Computed values

- YCoSn in Pnma, no. 62: DFT-r2SCAN magnetic moment increase Δμ/μ under 1% tensile volumetric strain 1.03 %
- Ni₂MnGa in I4/mmm, no. 139: DFT-r2SCAN magnetic moment increase Δμ/μ under 1% tensile volumetric strain 0.52 %